Computed values

* tetragonal perovskite SnSrO₃, tin on the strontium site (Sn(Sr)): DD-RSH-CAM (remark: further charges may be stable) transition level above valence band (+2/0) 3.07 eV, transition level below conduction band (+2/0) 1.75 eV